Simulation summary

Ni2PdCo (P-6m2) was studied in DFT-PBEsol, where its longitudinal speed of sound in a polycrystal equals 5.715 km/s, its transverse speed of sound in a polycrystal equals 2.851 km/s and its elastic Debye temperature equals 420.0 K.
Within PBEsol+D3(BJ), zincblende magnesium monosulfide is found to have a longitudinal speed of sound in a polycrystal of 6.247 km/s, a transverse speed of sound in a polycrystal of 2.784 km/s and an elastic Debye temperature of 331.2 K.
Ru2Ba2AsP (Imma) was studied in DFT-PBEsol, where its longitudinal speed of sound in a polycrystal equals 3.208 km/s, its transverse speed of sound in a polycrystal equals 1.863 km/s and its elastic Debye temperature equals 205.3 K.
CuCoRhIr (P3m1) was studied in DFT (r2SCAN), where its longitudinal speed of sound in a polycrystal equals 5.342 km/s, its transverse speed of sound in a polycrystal equals 2.797 km/s and its elastic Debye temperature equals 397.1 K.
Fe5Al6 (Immm) was studied in DFT-PBEsol, where its longitudinal speed of sound in a polycrystal equals 6.754 km/s, its transverse speed of sound in a polycrystal equals 3.600 km/s and its elastic Debye temperature equals 515.6 K.
Within DFT (r2SCAN), Co6Fe5Si (Immm) is found to have a longitudinal speed of sound in a polycrystal of 6.707 km/s, a transverse speed of sound in a polycrystal of 3.849 km/s and an elastic Debye temperature of 567.2 K.
RhTlFr2F6 (Fm-3m) was studied in PET-MAD-S 1.6 (machine-learned potential), where its longitudinal speed of sound in a polycrystal equals 3.030 km/s, its transverse speed of sound in a polycrystal equals 1.625 km/s and its elastic Debye temperature equals 198.5 K.
cubic double perovskite TaScBa2O6 was studied in DFT-PBEsol, where its longitudinal speed of sound in a polycrystal equals 6.444 km/s, its transverse speed of sound in a polycrystal equals 3.751 km/s and its elastic Debye temperature equals 516.5 K.
Ti4Zr2NbHfAs4 (Amm2) was studied in DFT-PBEsol, where its longitudinal speed of sound in a polycrystal equals 5.699 km/s, its transverse speed of sound in a polycrystal equals 3.050 km/s and its elastic Debye temperature equals 396.4 K.
Within DFT-PBEsol, Pb2SiGeO6 (Fm-3m) is found to have a longitudinal speed of sound in a polycrystal of 6.179 km/s, a transverse speed of sound in a polycrystal of 3.575 km/s and an elastic Debye temperature of 535.7 K.
GaIn3Sb2As2 (Amm2) was studied in PET-MAD-S 1.6 (machine-learned potential), where its longitudinal speed of sound in a polycrystal equals 3.615 km/s, its transverse speed of sound in a polycrystal equals 1.784 km/s and its elastic Debye temperature equals 188.4 K.
Ni2ZnBa3O6 (C2) was studied in DFT-PBEsol, where its longitudinal speed of sound in a polycrystal equals 4.807 km/s, its transverse speed of sound in a polycrystal equals 2.332 km/s and its elastic Debye temperature equals 309.4 K.
Within DFT-PBEsol, HgCdMg2Te3Se (P1) is found to have a longitudinal speed of sound in a polycrystal of 3.310 km/s, a transverse speed of sound in a polycrystal of 1.572 km/s and an elastic Debye temperature of 165.7 K.
Ni2FeMn (R3m) was studied in DFT-PBEsol (remark: doubtful), where its longitudinal speed of sound in a polycrystal equals 6.358 km/s, its transverse speed of sound in a polycrystal equals 3.633 km/s and its elastic Debye temperature equals 552.4 K.
Within DFT-PBEsol, IrNi3Mo2Hg2 (I4mm) is found to have a longitudinal speed of sound in a polycrystal of 4.600 km/s, a transverse speed of sound in a polycrystal of 2.287 km/s and an elastic Debye temperature of 314.5 K.
Within DFT-PBEsol, CaLa2AgAu5 (Amm2) is found to have a longitudinal speed of sound in a polycrystal of 2.846 km/s, a transverse speed of sound in a polycrystal of 1.143 km/s and an elastic Debye temperature of 135.8 K.
Ca2NH (Fd-3m) was studied in PET-OMAD-S (machine-learned potential), where its longitudinal speed of sound in a polycrystal equals 6.088 km/s, its transverse speed of sound in a polycrystal equals 3.324 km/s and its elastic Debye temperature equals 442.3 K.
ordered Zn0.75Cd0.25O2 (R-3) was studied in DFT-PBEsol, where its longitudinal speed of sound in a polycrystal equals 6.185 km/s, its transverse speed of sound in a polycrystal equals 3.124 km/s and its elastic Debye temperature equals 479.1 K.
Within PET-OMat-S (machine-learned potential), AlCoIrHf (F-43m) is found to have a longitudinal speed of sound in a polycrystal of 4.652 km/s, a transverse speed of sound in a polycrystal of 2.258 km/s and an elastic Debye temperature of 306.5 K.
Ca3Co4Ga2 (C2/m) was studied in DFT-PBEsol, where its longitudinal speed of sound in a polycrystal equals 4.802 km/s, its transverse speed of sound in a polycrystal equals 2.457 km/s and its elastic Debye temperature equals 312.1 K.
In3As2P (Cmc21) was studied in DFT (r2SCAN), where its longitudinal speed of sound in a polycrystal equals 4.383 km/s, its transverse speed of sound in a polycrystal equals 2.398 km/s and its elastic Debye temperature equals 263.7 K.
CoMnCrSi (F-43m) was studied in DFT (r2SCAN) (remark: doubtful), where its longitudinal speed of sound in a polycrystal equals 6.038 km/s, its transverse speed of sound in a polycrystal equals 2.433 km/s and its elastic Debye temperature equals 354.9 K.
Within DFT-PBEsol, FeN2 (Pnnm) is found to have a longitudinal speed of sound in a polycrystal of 9.845 km/s, a transverse speed of sound in a polycrystal of 5.874 km/s and an elastic Debye temperature of 995.5 K.
ZnBe3Te4 (P-43m) was studied in PET-MAD-S 1.6 (machine-learned potential), where its longitudinal speed of sound in a polycrystal equals 4.361 km/s, its transverse speed of sound in a polycrystal equals 2.571 km/s and its elastic Debye temperature equals 293.6 K.